Computed values

Within DFT (r2SCAN), an O atom (bonded to 2 In and 1 Zn at 1.94 to 2.08 Å) in amorphous InGaZnO4 of low density (4.75 g/cm³) (defect-free, quenched sample 8) (remark: such values missed their lab check; a learned potential made the glass) is found to have an oxygen-17 quadrupolar coupling C_Q of 4.93 MHz and a quadrupolar asymmetry parameter η<sub>Q</sub> of 0.50.